DFT results

DD-r2SCAN run on diamond-cubic Ge (space group Fd-3m), Al on Ge's site next to C on Ge's site, in its lowest form at each charge finished: isotropic principal value of the elastic dipole (positive if it expands the crystal) (charge -1, Fermi level at the valence band top) = -12.0 eV